DFT results

LAK on r²SCAN geometries run on low-density amorphous InGaZnO4 (5.53 g/cm³), Zn atom (bonded to 4 O; 3.57 Å from the defect) at an O vacancy holding one H (charge +1; as H on metal; the missing O was bonded to 1 In and 2 Zn; nearest metals Zn at 1.5 Å, Zn at 1.6 Å, In at 2.5 Å, Ga at 2.9 Å and Zn at 3.4 Å) (remark: such values missed their lab check; a learned potential made the glass) finished: C_Q(⁶⁷Zn) = 25.8 MHz